First-principles data

According to hybrid DFT (HSE06), Ta on the Ga site (TaGa) in GaP (gallium(III) phosphide) (charge 0, spin 1, about Td symmetry, nucleus: P with 4 Ga at 2.35 to 2.36 Å, 5.96 Å from the atom with the most spin, mean of 12 alike) has a N↑ − N↓ in the atom's Voronoi cell of 0.005 electrons and a p contribution to the site's PAW-sphere spin magnetisation of 0.002 electrons.
At the hybrid DFT (HSE06) level, W on the Si site (WSi) in β-carborundum (3C polytype, charge 0, spin 1, about Td symmetry, nucleus: W with 4 C at 2.03 Å, part of the defect and with the most spin) shows a N↑ − N↓ in the atom's Voronoi cell of 1.421 electrons, a net s-electron spin within the atom's projector augmented-wave sphere of 0.108 electrons, a d-projected spin magnetization within the atom's PAW sphere of 1.303 electrons and a f-projected spin magnetization within the atom's PAW sphere of -0.002 electrons.